an isolated Cu adatom on Ru(0001) whose top layer contains Mn at a fraction of 1/4 was studied in DFT (PBEsol) (remark: the added element's arrangement is assumed), where its d_min(adatom–Ru) at the lowest-energy adsorption site equals 2.49 Å, its vertical distance above the outermost atom of the clean surface, at the minimum-energy site equals 1.90 Å, its Bader charge at the most stable site equals 0.04 e and its absolute value of the Hirshfeld-projected spin moment on the adatom, most stable site equals 0.04 Bohr magnetons.